- monoclinic ZrO2 (space group P21/c), Mg on Zr's site next to Nb on Zr's site, charge -2, spin 1/2, about C1 symmetry, nucleus: Nb with 7 O at 1.99 to 2.28 Å, part of the defect and with the most spin: DD-PBE0 on HSE06 geometries (remark: transition-metal guests' couplings missed their lab check; much of the isotropic part may be the PAW potential's error; the PAW potential put a test molecule's isotropic part far off; the orbital term is left out, and may be large) isotropic ⁹³Nb hyperfine coupling a -229 MHz